DFT results

At the HSEsol level, Fe substituting for Ir (site 1 of 3) in La2Ir4RhGe3 (space group C222) (1 in 12) shows a density of states within about 0.4 eV of the Fermi level of 0.413 states/eV per atom. According to r2SCAN, tetragonal MnCu4Te4 (space group I-42m) has a density of states within about 0.4 eV of the Fermi level of 0.461 states/eV per atom, a spin polarisation near the Fermi level of 23.88 % and a largest spin moment on one atom of 4.029 μB.